monoclinic Ge4 Sc1 Y1 in P2/c, No. 13 | r2SCAN (remark: doubtful: the cell and its end members may not have kept one structure) | energy of mixing from YGe2 and ScGe2 in the I41/amd structure 17.61 meV/atom
orthorhombic Ge8 Sc3 Y1 in C222, No. 21 | r2SCAN+SOC (remark: doubtful: it includes the strain energy of another functional's geometry) | energy of mixing from YGe2 and ScGe2 in the I41/amd structure 13.69 meV/atom